DFT results

We ran DFT (r2SCAN) on an O atom (bonded to 3 In at 2.08 to 2.09 Å) in amorphous In-Ga-Zn oxide (In:Ga:Zn = 4:2:3) (defect-free, quenched sample 5) (remark: such values missed their lab check; a learned potential made the glass) and found that its C_Q (e²qQ/h) of ¹⁷O is 4.95 MHz and its quadrupolar asymmetry is 0.72. We ran harmonic transition-state theory on RPBE//rev-vdW-DF2 on decomposition of adsorbed Ir(C2H4)(CO)3 to adsorbed Ir(CO)3 and adsorbed C2H4 on Al/Ir-terminated IrAl(110) (remark: the barrier may be too low, as DFT didn't follow the whole path; the barrier may be far too high, as the path may not begin at the reactant's lowest pose) and found that its decadic logarithm of the forward rate coefficient in s⁻¹ at 200 °C is 7.9, its decadic logarithm of the forward rate coefficient in s⁻¹ at 300 °C is 9.0, its decadic logarithm of the forward rate coefficient in s⁻¹ at 400 °C is 9.7 and its base-10 logarithm of the per-site reverse rate constant in s⁻¹ at 300 °C and unit coverages is 3.5. We ran hybrid DFT (HSE06) on free-standing 2H-MoS2 monolayer with an adsorbed I atom and found that its most stable charge state for E_F at midgap is 0.00 e, its upper limit of the stable charge-state range is 1 e and its most negative stable charge state is -1 e. When the gas-phase dissociative electron attachment e⁻ + HfCl3(OiPr) → HfCl2(OiPr) + Cl⁻ is calculated with B2GP-PLYP-D3(BJ)//ωB97X-D3(BJ) (remark: not checked against measurements), the thermochemical reaction threshold ΔE(0 K) is 1.83 eV. When acac ligand loss from adsorbed Ru(acac)(CO)2 to give Ru(CO)2* and acac* on Ru(10-15) (acac: acetylacetonate) is calculated with optB88-vdW//rev-vdW-DF2 (remark: the same calculation in rev-vdW-DF2 missed its lab check; the barrier may be far too high, as the path may not begin at the reactant's lowest pose; DFT didn't follow the whole path), the forward activation barrier from the adsorbed reactant is 0.85 eV. When a neutral Mg atom on In's site in clean (2×2)-reconstructed InN(0001) with indium adatoms (1.30 nm² cell) is calculated with r²SCAN+rVV10 (remark: this method missed its lab check; the polar slab has an unscreened field), the segregation energy from the fifth atomic layer to an adatom's place (negative if favourable) is 1.32 eV, the segregation energy from the fifth atomic layer to the top atomic layer (a threefold site) (negative if favourable) is -0.49 eV and the segregation energy from the fifth to the third atomic layer (negative if favorable) is -0.21 eV. When an ordered monolayer of the thiol C12H26S (R-SH → RS* + ½ H2, R = dodecyl) on bare Ta(110) (5.21 molecules per nm², 2 per cell) is calculated with rev-vdW-DF2 (remark: not checked against measurements), the average reaction energy per adsorbate (uncoated surface and gas as reference, negative = favourable) is -3.53 eV, the area-normalized reaction energy with respect to the uncoated substrate and the vapor (negative values favorable) is -18.4 eV/nm² and the surface work function prior to functionalisation is 5.06 eV. When the gas-phase reaction Rh(iPr-amd)(CO)2 → Rh(iPr-amd)(CO) + CO (iPr-amd: N,N'-diisopropylacetamidinato) is calculated with a collision-limit estimate on PBE0-D3(BJ) (remark: not checked against measurements), the log10 of an upper bound on the high-pressure rate constant in s⁻¹ at 200 °C is -7.0, the log10 of an upper bound on the high-pressure rate constant in s⁻¹ at 300 °C is -2.6 and the log10 of an upper bound on the high-pressure rate constant in s⁻¹ at 400 °C is 0.5.